Simulation summary

Formula, Symmetry, Functional, Calculated band gap [eV]
WVN, Imma, LDA, 0.00